Task: estimate the DFT (PBEsol) result for AlPO3Se (space group P1).
Answer: harmonic mean of the directional hole effective masses 2.430 m0, modulus of rigidity (Hill average) 20.56 GPa, Young's modulus (Voigt–Reuss–Hill average) 48.07 GPa, Poisson's ratio (Voigt–Reuss–Hill average) 0.169 and longitudinal sound speed in the polycrystalline material 4.260 km/s

Task: estimate the r2SCAN meta-GGA result for NaRhS2 (space group P-3m1).
Answer: harmonic mean of the directional hole effective masses 1.339 m0

Q: What does r2SCAN meta-GGA give for ordered K₀.₅Na₀.₅AgTe (space group P3̄m1)?
A: The harmonic mean of the directional hole effective masses is 0.191 m0.

Task: estimate the WC result for BeZnS₂ (space group P3m1).
Answer: harmonic mean of the directional hole effective masses 0.544 m0

Task: estimate the r2SCAN+D3(BJ) result for MgThI₂Br₄ (space group C2/m).
Answer: harmonic mean of the directional hole effective masses 1.849 m0, highest Γ-point phonon frequency of the simulation cell 284.3 cm-1 and E_mix (ref. MgThI₆ and MgThBr₆, both P3̄1m) 3.281 meV per atom

Task: estimate the r2SCAN+D4 result for ordered K₀.₇₅Na₀.₂₅Cl (space group Cmmm).
Answer: harmonic mean of the directional hole effective masses 1.615 m0

Q: What does MGGAC give for ordered In₀.₂₅Ga₀.₅Al₀.₂₅Sb (space group R3m)?
A: The harmonic mean of the directional hole effective masses is 0.192 m0.

Task: estimate the DFT-LDA result for Cd2Sn2AsP3 (space group C2) (remark: doubtful: the gap is so narrow that the bands may be inverted).
Answer: harmonic mean of the directional hole effective masses 0.066 m0